[r2SCAN+rVV10//rev-vdW-DF2] the reaction MoCl4* → MoCl3* + Cl* on Mo(110) precovered with 10.7 NH per nm², 1.12 nm² cell (remark: the same calculation in rev-vdW-DF2 missed its lab check on clean surfaces' barriers; an adsorbed state may be short-lived): activation barrier from the adsorbed reactant = 0.01 eV
[r2SCAN+rVV10] clean (100) surface of cubic TaN after uptake of 2.6 H atoms/nm², reaction 1/2 H2(g) → H(surface), 0.77 nm² cell (remark: not checked against measurements; r2SCAN+rVV10's magnetism here may be an artefact; the starting surface has a lower form): mean reaction energy (from zero up to this coverage) = -0.45 eV, mean reaction energy (from 1.3 per nm² up to this coverage) = -0.42 eV